[ωB97X-D3(BJ)] gas-phase oxidative addition Ir(C2H4)(acac) + CH4 → IrH(C2H4)(acac)(CH3), acac: acetylacetonate: Hirshfeld charge of the iridium atom in the product = 0.27 e